Cd2B2O5 (cadmium pyroborate) [P-1]; r2SCANh; calculated band gap E_g 4.09 eV